DFT results

Q: What does r2SCAN meta-GGA give for Rb2NpW3O12 (R-3m)?
A: The cell volume per atom is 16.3 Å^3/atom.

Q: What does HSE06 hybrid DFT give for AgP15 (P-1)?
A: The computed direct band gap is 1.83 eV and the computed Eg (with SOC) is 1.64 eV.